{"formula": "Co2NiSn6", "sg": "P-3m1", "xc": "SevenNet-0 (machine-learned potential)", "bulk modulus [GPa]": 91}
{"formula": "ordered RuGe0.25Si0.75", "sg": "R3", "xc": "PET-MAD-S 1.6+D3(BJ) (machine-learned potential)", "bulk modulus [GPa]": 166}